Calculated properties

Within r²SCAN, trigonal AlMnCrC (P-3m1) is found to have a nearest neighbours (Cr–C) of 1.96 Å, a nearest neighbours (Mn–C) of 1.97 Å and a nearest neighbours (Cr–Al) of 2.62 Å.
Rb2Ni3Se4 (Fddd) was studied in r²SCAN, where its nearest neighbours (Ni–Se) equals 2.32 Å and its nearest neighbours (Rb–Se) equals 3.55 Å.
Within r²SCAN, rhombohedral Zn3Au4Zr (R-3m) is found to have a nearest neighbours (Au–Zn) of 2.64 Å and a nearest neighbours (Zr–Au) of 2.88 Å.
Ni2S (Cmc21) was studied in r²SCAN, where its nearest neighbours (Ni–S) equals 2.13 Å.
Within r²SCAN, orthorhombic Sn5Pt3Ca2 (Pnma) is found to have a nearest neighbours (Pt–Sn) of 2.65 Å, a nearest neighbours (Ca–Pt) of 2.93 Å and a nearest neighbours (Ca–Sn) of 3.17 Å.
Within r2SCAN+U, trigonal CoZnMgF6 (P-31c) is found to have a nearest neighbours (Mg–F) of 2.02 Å, a nearest neighbours (Zn–F) of 2.03 Å and a nearest neighbours (Co–F) of 2.04 Å.
Within r2SCAN+rVV10, monoclinic C10H8I4N2Pd (P2_1/c) is found to have a nearest neighbours (H–C) of 1.08 Å, a nearest neighbours (N–C) of 1.34 Å, a nearest neighbours (C–C) of 1.38 Å, a nearest neighbours (N–Pd) of 2.02 Å, a nearest neighbours (C–I) of 2.10 Å and a nearest neighbours (Pd–I) of 2.62 Å.
Within r²SCAN, triclinic Pb6B10O21 (P-1) is found to have a nearest neighbours (B–O) of 1.34 Å and a nearest neighbours (Pb–O) of 2.25 Å.
Within r²SCAN, Rb3NaZn2F8 (P-3m1) is found to have a nearest neighbours (Zn–F) of 1.85 Å, a nearest neighbours (Na–F) of 2.26 Å and a nearest neighbours (Rb–F) of 2.62 Å.
Pt3Cu4 (R3) was studied in r²SCAN, where its nearest neighbours (Cu–Cu) equals 2.61 Å and its nearest neighbours (Pt–Cu) equals 2.61 Å.
Within r2SCAN+rVV10, rhombohedral Np3InRb4S8 (R-3m) is found to have a nearest neighbours (In–S) of 2.73 Å, a nearest neighbours (Np–S) of 2.81 Å and a nearest neighbours (Rb–S) of 3.30 Å.
triclinic C22H28MnN6O10S2 (P-1) was studied in r2SCAN+rVV10, where its nearest neighbours (Mn–O) equals 2.19 Å.
trigonal Al2Ga2ScLa (P-3m1) was studied in r²SCAN, where its nearest neighbours (Ga–Al) equals 2.56 Å, its nearest neighbours (Sc–Al) equals 2.98 Å and its nearest neighbours (La–Ga) equals 3.31 Å.
tetragonal AgIrSc2C (P4/mmm) was studied in r²SCAN, where its nearest neighbours (Ir–C) equals 1.92 Å, its nearest neighbours (Sc–C) equals 2.31 Å and its nearest neighbours (Sc–Ag) equals 3.00 Å.
Within r²SCAN, TlCrRuO6 (P312) is found to have a nearest neighbours (Cr–O) of 1.90 Å, a nearest neighbours (Ru–O) of 1.94 Å and a nearest neighbours (Tl–O) of 2.28 Å.
Within r2SCAN+rVV10, monoclinic TaCl5 (C2/m) is found to have a nearest neighbours (Ta–Cl) of 2.26 Å.
Within r²SCAN, tetragonal Lu2Ba3O5Te (P4/mmm) is found to have a nearest neighbours (Lu–O) of 2.07 Å, a nearest neighbours (Ba–O) of 2.72 Å and a nearest neighbours (Ba–Te) of 3.64 Å.
Within r²SCAN, Y2MnNi3Ge4 (P-4m2) is found to have a nearest neighbours (Ni–Ge) of 2.34 Å, a nearest neighbours (Mn–Ge) of 2.48 Å and a nearest neighbours (Y–Ge) of 3.06 Å.
Mg3Ni4Sn2 (P-3m1) was studied in r²SCAN, where its nearest neighbours (Mg–Ni) equals 2.59 Å and its nearest neighbours (Ni–Sn) equals 2.62 Å.
hexagonal Cu4Ni2Zr3 (P-62m) was studied in r²SCAN, where its nearest neighbours (Cu–Cu) equals 2.43 Å, its nearest neighbours (Ni–Cu) equals 2.56 Å and its nearest neighbours (Zr–Ni) equals 2.65 Å.
Sr2Pd3Cu (P63/mmc) was studied in r²SCAN, where its nearest neighbours (Pd–Cu) equals 2.71 Å and its nearest neighbours (Sr–Pd) equals 3.19 Å.
Sc5Mg2Cu2Ag (P4/mbm) was studied in r²SCAN, where its nearest neighbours (Sc–Cu) equals 2.62 Å, its nearest neighbours (Sc–Ag) equals 2.91 Å and its nearest neighbours (Mg–Cu) equals 3.07 Å.
Within r²SCAN, monoclinic Os2Y5O12 (C2/m) is found to have a nearest neighbours (Os–O) of 1.96 Å and a nearest neighbours (Y–O) of 2.20 Å.
orthorhombic AlGa2Pd2Ba (Cmcm) was studied in r²SCAN, where its nearest neighbours (Pd–Ga) equals 2.56 Å, its nearest neighbours (Pd–Al) equals 2.58 Å and its nearest neighbours (Ba–Al) equals 3.42 Å.
Within r²SCAN, monoclinic Zn9Fe3Zr (C2/m) is found to have a nearest neighbours (Fe–Zn) of 2.48 Å, a nearest neighbours (Zn–Zn) of 2.50 Å and a nearest neighbours (Zr–Zn) of 2.93 Å.
tetragonal GaPO4 (I-4) was studied in r²SCAN, where its nearest neighbours (P–O) equals 1.53 Å and its nearest neighbours (Ga–O) equals 1.82 Å.
Within r²SCAN, Na2SrBiF8 (Pmmm) is found to have a nearest neighbours (Bi–F) of 2.19 Å, a nearest neighbours (Na–F) of 2.28 Å and a nearest neighbours (Sr–F) of 2.42 Å.
Within r²SCAN, tetragonal Pt2PdLa (P4/mmm) is found to have a nearest neighbours (La–Pd) of 2.94 Å and a nearest neighbours (Pt–Pt) of 2.94 Å.
Within r²SCAN, monoclinic Al3Nb4Hf2C3 (C2/c) is found to have a nearest neighbours (Nb–C) of 2.17 Å, a nearest neighbours (Hf–C) of 2.27 Å and a nearest neighbours (Nb–Al) of 2.87 Å.
Within r²SCAN, orthorhombic NpPbCsO6 (Imma) is found to have a nearest neighbours (Np–O) of 1.95 Å, a nearest neighbours (Pb–O) of 2.08 Å and a nearest neighbours (Cs–O) of 3.13 Å.
Within r2SCAN+rVV10, Rb2P3 (Fddd) is found to have a nearest neighbours (P–P) of 2.16 Å and a nearest neighbours (Rb–P) of 3.42 Å.
orthorhombic AlGaCa3Si2 (Imm2) was studied in r²SCAN, where its nearest neighbours (Ga–Si) equals 2.45 Å, its nearest neighbours (Al–Si) equals 2.46 Å, its nearest neighbours (Ga–Al) equals 2.46 Å, its nearest neighbours (Ca–Ga) equals 3.11 Å and its nearest neighbours (Ca–Si) equals 3.13 Å.